Calculated properties

Within RPBE//rev-vdW-DF2, AlH₃Cl(a) → AlH₂Cl(a) + H(a) on the Mo(110) facet (remark: this method puts whole depositions too far uphill; a bond is so stretched that an adsorbate may be little more than its pieces) is found to have a reaction energy (each species adsorbed separately) of -0.54 eV.
Within rev-vdW-DF2, the reaction CNC(CH2)NC* → CH2CNC* + CN* on Ru(0001) (remark: not checked against measurements) is found to have a reaction energy (each species adsorbed separately) of 0.17 eV.
the SiHCl₃* → SiHCl₂* + Cl* step on the Si-terminated PtSi(011) slab (axes b < a < c) was studied in r2SCAN+rVV10//rev-vdW-DF2 (remark: not checked against measurements), where its reaction energy (each species adsorbed separately) equals -1.63 eV.
The reaction HfCpCl3 → HfCl3* + C5H5* (HfCpCl3 = trichloro(cyclopentadienyl)hafnium) on clean (001) surface of C54-type TiSi₂ (A = 1.57 nm² per cell) was studied in optB88-vdW//r2SCAN+rVV10 (remark: not checked against measurements; other bonds change too; the slab has a lower form), where its reaction energy (from the separated reactants to the adsorbed products) equals -2.94 eV.
The reaction [C4H7O2]* + Ru(EtCp)2 → EtCp* + [C4H7O2]Ru(EtCp) (Ru(EtCp)2 = bis(ethylcyclopentadienyl)ruthenium) at a full inhibitor layer of butanoic acid (bound by nPrCOOH + OH* → C4H7O2* + H2O; 3.4 per nm²), less one molecule per cell, on a-SiO₂ (4.1 OH/nm²) (A = 1.45 nm² per cell) was studied in r2SCAN+rVV10 (remark: not checked against measurements; one patch of a glass that a learned potential made; the slab has a lower form), where its reaction energy (from the separated reactants to the adsorbed products) equals 1.93 eV and its reaction energy (from the separated reactants to the separated products) equals 2.77 eV.
Within RPBE//rev-vdW-DF2, BF₃(a) → BF₂(a) + F(a) on the Ir(211) facet (remark: not checked against measurements) is found to have a reaction energy (each species adsorbed separately) of 0.24 eV.
CCHCH₂CH(O)CHC(a) → CCHCH(O)CH₂CC(a) + H(a) on the W(110) facet was studied in rev-vdW-DF2 (remark: not checked against measurements), where its reaction energy (each species adsorbed separately) equals -0.98 eV.
The reaction C (adatom) + Si (top layer) → C (top layer) + Si (adatom) (an adatom's exchange into the top layer) on clean Si(001)-(2×1) surface, εxx = εyy = −3.0% (A = 2.22 nm² per surface cell) was studied in HSE06-D3(BJ)//r2SCAN+rVV10 (remark: not checked against measurements), where its reaction energy equals -0.61 eV.
The etch step (*Si)GeH2F → *SiF + GeH2(g) (GeH2 leaving) on Si(111), with one H on each top Si atom (1.15 nm² cell) was studied in r2SCAN+rVV10 (remark: this method missed its lab check on desorption), where its reaction energy (to the separated products) equals 1.66 eV.
dissociation of adsorbed Rh(CO) into Rh* and CO* on Rh(211) was studied in r2SCAN+rVV10//rev-vdW-DF2 (remark: this method puts whole depositions too far uphill; the slab's lower magnetic state isn't used), where its reaction energy (each species adsorbed separately) equals -0.03 eV.
the reaction CH2CHCHCCHCH* → CHCHCCHCH* + CH2* on Cu(111) was studied in r2SCAN+rVV10//rev-vdW-DF2 (remark: not checked against measurements), where its reaction energy (each species adsorbed separately) equals 1.21 eV.
I elimination from adsorbed cyclo[C(CH₂CH₃)(SiI)CHCHCHCH] to adsorbed cyclo[C(CH₂CH₃)(Si)CHCHCHCH] plus adsorbed I on the Si-terminated NiSi₂(111) surface was studied in r2SCAN+rVV10//rev-vdW-DF2 (remark: not checked against measurements), where its reaction energy (each species adsorbed separately) equals -0.03 eV.
the reaction AlBr* → Al* + Br* on Al/Sc-terminated Al3Sc(111) was studied in optB88-vdW//rev-vdW-DF2 (remark: this method puts whole depositions too far uphill), where its reaction energy (each species adsorbed separately) equals -0.16 eV.
Within r2SCAN+rVV10//rev-vdW-DF2, hydrogen transfer from adsorbed SiH₂I₂ to the Si-terminated (101̄1) surface of hexagonal MoSi₂ to form adsorbed SiHI₂ (remark: not checked against measurements; the surface itself rearranges; an adsorbate has partly split) is found to have a reaction energy (each species adsorbed separately) of -1.42 eV.
the surface reaction HCN_ads → CN_ads + H_ads on IrAl(110), Al/Ir termination was studied in RPBE//rev-vdW-DF2 (remark: not checked against measurements), where its reaction energy (each species adsorbed separately) equals -0.59 eV.
dissociation of adsorbed Ni(CH₃C(O)CHC(CH₂)O) into Ni* and CH₃C(O)CHC(CH₂)O* on Ni(111) was studied in RPBE//rev-vdW-DF2 (remark: this method puts whole depositions too far uphill), where its reaction energy (each species adsorbed separately) equals 0.79 eV.
the dissociation of Al(N(CH₃)₂)Cl₂* into Al(N(CH₃)₂)Cl* and Cl* on Al-terminated γ-TiAl(110) was studied in optB88-vdW//rev-vdW-DF2 (remark: this method puts whole depositions too far uphill), where its reaction energy (each species adsorbed separately) equals 0.24 eV.
Within r2SCAN+rVV10, the reaction Mo(PhEt)2 → C16H19Mo* + H* (by C-H scission, with the H going to the surface's N; Mo(PhEt)2 = bis(ethylbenzene)molybdenum) on bare TiN(100) (1.16 nm² cell) (remark: not checked against measurements; a structure isn't fully relaxed) is found to have a reaction energy (from the separated reactants to the adsorbed products) of -0.38 eV.
Within rev-vdW-DF2//r2SCAN+rVV10, the reaction O-H* + Hf(NMe2)4 → O-Hf(NMe2)3* + HNMe2 (Hf(NMe2)4 = tetrakis(dimethylamido)hafnium) at a full inhibitor layer of methanesulfonic acid (bound by MeSO3H + OH* → CH3SO3* + H2O; 4.2 per nm²), less one molecule per cell, on a-HfO₂ (6.7 OH/nm²) (A = 1.19 nm² per cell) (remark: not checked against measurements; one patch of a glass that a learned potential made; the reference layer relaxed to a lower form; the separated products may be too high) is found to have a reaction energy (from the separated reactants to the separated products) of -0.67 eV.
the surface reaction CH₂CH_ads → CH₂C_ads + H_ads on RhAl(110), Al/Rh termination was studied in r2SCAN+rVV10//rev-vdW-DF2 (remark: not checked against measurements), where its reaction energy (each species adsorbed separately) equals 0.15 eV.
Within r2SCAN on r2SCAN+rVV10 geometries, the reaction Si-H + HBr → Si-Br + H2 of one molecule with one Si-H bond in a-SiCN:H (39 at.% H, Si₃₆N₂₂C₂₈H₅₄) (scission of one typical 1.5 Å bond, first shell of attacked Si: 1 H + 1 N + 2 C, of departing H: 1 Si) (remark: the same calculation in r2SCAN+rVV10 missed its lab check on reaction energies; the glass is a bond-switching model) is found to have a reaction energy (from the free gas and the empty glass, with the by-product removed to the gas, negative if favourable) of -0.82 eV.